Calculated properties

compound  symmetry  case  theory  remark  result
bare (1̄11) surface of monoclinic ZrO₂  -  O atom (in C12H10Co2O6; bonded to C; one of 4 alike) of reacted dicobalt hexacarbonyl tert-butylacetylene (rearranged), coverage 0.75 per nm²  r²SCAN on r²SCAN+rVV10 geometries  other products may be lower; less sure, as electrons probably drifted into a level that the hole pulls down  QTAIM charge of O in the presence of the core hole, including the hole's charge -0.69 e; number of electrons gained by the adsorbate on core-hole formation from Bader analysis, which overestimates the charge transfer 0.20
cyclo[C(CH3)(SiH2)CHCHCHCH] adsorbed on Si-terminated ZrSi2(021) (axes c < a < b)  -  -  RPBE//rev-vdW-DF2  the same calculation in rev-vdW-DF2 missed its lab check  formation energy w.r.t. CH₄(g) + SiH₄(g) + H₂(g) 7.30 eV
Ni(tmeda)(C₂H₅)Cl* + H* → Ni(tmeda)Cl* + C₂H₆* on the Ni(111) surface  -  tmeda: tetramethylethylenediamine  optB88-vdW//rev-vdW-DF2  the same calculation in rev-vdW-DF2 missed its lab check; the barrier may be far too high, as the path may not begin at the reactant's lowest pose; only an estimate, as no saddle converged; further bonds break past the saddle  reaction barrier referenced to the separately adsorbed reactants 0.54 eV
cubic Al₂Pt  Fm3̄m  vacancy-assisted Ge migration, on Al's site, paired with a vacancy of Al, rich limits set by the pure elements or spontaneous vacancies, ignoring other compounds  RPBE on r²SCAN geometries  the same calculation in r2SCAN missed its lab check; diffusion in real samples may be far faster  activation energy for diffusion including vacancy formation in the platinum-rich limit 1.73 eV; activation energy for diffusion including vacancy formation in the aluminum-rich limit 3.05 eV